DFT results

According to r2SCAN, La2ONBr (C2/m) has a m_e* of 1.50 m_e.
According to r2SCAN+rVV10, RuS3Cl8 (P-1) has a m_e* of 3.00 m_e.
At the r2SCAN+rVV10 level, rhombohedral AgCaSeI (R-3m) shows a m_e* of 0.39 m_e.
At the r2SCAN+U level, trigonal TiUBiO6 (P-31c) shows a m_e* of 3.40 m_e.
According to r2SCAN+U, cubic NiO (Fm-3m) has a m_e* of 1.20 m_e.
At the r2SCAN+rVV10 level, monoclinic CuZnO3H3Cl (P21/m) shows a m_e* of 10.00 m_e.
At the r2SCAN+rVV10 level, tetragonal HfBa2Se2S2 (I4/mmm) shows a m_e* of 0.29 m_e.
According to r2SCAN+rVV10, monoclinic RbCsSiTeSeS (C2/m) has a m_e* of 1.20 m_e.
According to r2SCAN, monoclinic ordered Mg0.5Hg0.5SO4 (C2/m) has a m_e* of 0.93 m_e.
At the r2SCAN level, Ag2AlSbS4 (P1) shows a m_e* of 0.84 m_e.
According to r2SCAN, KLiBeH4 (P21/m) has a m_e* of 1.20 m_e.
According to r2SCAN+rVV10, trigonal ordered MgTe0.5Se0.5 (P3m1) has a m_e* of 0.23 m_e.
According to r2SCAN+rVV10, monoclinic NpAcTl2Se4 (P2/m) has a m_e* of 1.40 m_e.
According to r2SCAN+U, tetragonal FeKCl2F (P4/mmm) has a m_e* of 1.00 m_e.
According to r2SCAN, monoclinic Be3P2O8 (C2/c) has a m_e* of 0.54 m_e.
According to r2SCAN, monoclinic Pu2ThCa3N6 (C2/m) has a m_e* of 5.70 m_e.
According to r2SCAN+rVV10, triclinic YPSe4 (P-1) has a m_e* of 0.80 m_e.
According to r2SCAN, trigonal SrGeRuO6 (P-31c) has a m_e* of 13.00 m_e.
According to r2SCAN, Na5BrCl4 (R-3m) has a m_e* of 0.40 m_e.
At the r2SCAN+rVV10 level, triclinic Hg2SbF5 (P1) shows a m_e* of 1.40 m_e.
According to r2SCAN, monoclinic NbRhLi4O6 (C2) has a m_e* of 4.30 m_e.
According to r2SCAN+rVV10, triclinic C19H14F3N3 (P-1) has a m_e* of 8.90 m_e.
According to r2SCAN, trigonal Nd2H2SeS (P-3m1) has a m_e* of 0.40 m_e.
At the r2SCAN level, orthorhombic CaSiN2 (Pna21) shows a m_e* of 2.30 m_e.